N12 predicts that tetragonal Na2 Se4 Si1 Zn1 (I-42m) has a volume of 22.2 Å³ per atom.
DFT-r2SCAN gives orthorhombic Ir2 Pt1 Zn4 (Cmmm) an e-ph coupling constant of 0.281 and an electronic mean free path ℓ at 300 K of 12.19 nm.